{"formula": "wz-GaN:Mg,Si with 16.7% Mg and 16.7% Si as percentages of all cation sites", "case": "(0001) film at -2% biaxial strain, one quasi-random Ga32Mg8Si8N48 cell, uniform polarization reversal through the layered hexagonal structure", "xc": "LDA", "remark": "the same calculation in r2SCAN+rVV10 missed its lab check; real films switch at far lower fields", "intrinsic switching field from the maximum slope of the energy path, forward [MV/cm]": 52.7, "backward intrinsic coercive field (maximum-slope estimate from the switching path) [MV/cm]": 52.6}
{"formula": "one S atom on free-standing graphene with a single C vacancy whose 3 rim atoms are replaced by N", "xc": "r2SCAN+rVV10", "remark": "r2SCAN+rVV10 missed the one such barrier measured; bonds of the sheet break open", "saddle-point energy for passage through the sheet relative to the isolated atom [eV]": 0.92, "ETS for crossing the sheet vs an adatom on the pristine sheet [eV]": 1.48}
{"formula": "initially bare TiN(100), then modified (added O: 11.2 per nm²)", "case": "recoil ejection of Ti from the surface, kick along the outward normal to the Ti atom, which has 1 Ti-N and 4 Ti-O bonds to the surface and lies 0.42 Å below the highest atom, 0.71 nm² cell at 0 K, one trajectory after a recoil of 23.52 eV", "xc": "r2SCAN molecular dynamics", "height of the Ti atom above its initial position at 53.42 fs [Å]": 3.55, "height of the Ti atom above its initial position at 66.7 fs [Å]": 4.07, "height of the Ti atom above its initial position at 81.44 fs [Å]": 4.58, "height of the Ti atom above its initial position at 94.71 fs [Å]": 5.01, "height of the Ti atom above its initial position at 111.42 fs [Å]": 5.52}
{"formula": "alpha-cristobalite SiO2 (101) surface carrying 4.9 × 10¹⁴ single silanols/cm²", "case": "band of the O-H stretch of weakly hydrogen-bonded OH bonded to Si (the lower in wavenumber of 2 such; one mode per cell) at the reacting site before the step O-H* + GaMe3 → O-GaMe2* + CH4, 1.6 nm² cell", "xc": "r2SCAN+rVV10", "remark": "such values missed their lab check in r2SCAN+rVV10; rough for a hydrogen-bonded group", "fundamental frequency in the Morse oscillator model [cm-1]": 3500}
{"formula": "Mg1 O1", "case": "point defect Li_Mg, charge 0, spin 1/2, about C4v symmetry, nucleus: Mg with 6 O at 2.01 to 2.21 Å, 2.21 Å from the atom with the most spin", "xc": "r2SCAN on HSE06 geometries", "remark": "HSE06, which gave the structure, may spread the hole too far; the isotropic part lacks core polarization", "²⁵Mg Fermi contact term a_iso [MHz]": 3.61, "anisotropic ²⁵Mg hyperfine coupling constant b (A∥ = a + 2b) [MHz]": -0.42}
{"formula": "LaF3 (0001)", "case": "ligand transfer F* + Ga(CH3)3 → CH3* + GaF(CH3)2, which hands CH3 to a top La atom (originally bonded to 9 F), 1.33 nm² cell", "xc": "r2SCAN+rVV10", "remark": "the ligand ends on another atom", "C-La separation in the product between the intended bonding partners [Å]": 3.61}
{"formula": "wet-etch cleavage of the B–N linkage in B(NH2)(OH)–NHB(NH2)2 by H3PO4 in aqueous solution, a cluster model for boron nitride", "case": "3 further explicit waters, etchant at 1 mol/L, associative path", "xc": "PBE0-D3(BJ)/SMD//B3LYP-D4", "remark": "this method missed its lab check; probably overstates the barrier, as another protonated group would leave first", "largest free energy barrier at 25 °C measured from the reactants or any preceding minimum [kJ/mol]": 46.1, "common logarithm of the transition-state theory (TST) rate per bond per second in 1 molar etchant at 25 °C": 4.7}
{"formula": "amorphous indium gallium zinc oxide with an atomic ratio of In:Ga:Zn = 1:3:6", "case": "O atom (bonded to 1 Ga and 3 Zn; 3.88 Å from the defect) at an O vacancy holding one H (charge +1; as H on metal; the missing O was bonded to 4 Zn; nearest metals Zn at 1.8 Å, Zn at 2.1 Å, Zn at 2.7 Å, Zn at 2.8 Å and Ga at 3.5 Å)", "xc": "r²SCAN", "remark": "such values missed their lab check; a learned potential made the glass", "¹⁷O QCC (C_Q) [MHz]": 2.94, "electric-field-gradient (EFG) asymmetry η": 0.60}